DFT results

Task: estimate the PBEsol result for HgLiNbPt [No. 216] (remark: without LO-TO splitting).
Answer: highest optical phonon frequency at Γ 384 cm-1